Simulation summary

We ran hybrid DFT (HSE06) on LiLaRe$_2$O$_6$ in R3 and found that its volume per atom is 11.8 A^3/atom. We ran DFT (r2SCAN) on Fe$_5$ZnN$_2$ in Cmmm and found that its volume per atom is 10.5 A^3/atom. We ran DFT (r2SCAN) on Y$_2$HfSi in I4/mmm and found that its volume per atom is 26.0 A^3/atom. We ran r²SCAN+rVV10 on TiTeF$_8$ in P2$_1$/c and found that its volume per atom is 15.2 A^3/atom. We ran DFT (r2SCAN) on Ta$_7$B$_2$ in C2/m and found that its volume per atom is 15.4 A^3/atom. When SrYCuFeO5 in P4/nmm is calculated with r²SCAN+U, the volume per atom is 12.3 A^3/atom. We ran DFT (r2SCAN) on CsK$_3$CdAsP in R3m and found that its volume per atom is 40.1 A^3/atom. When BaWCu$_2$ in P-3m1 is calculated with DFT (r2SCAN), the volume per atom is 23.8 A^3/atom.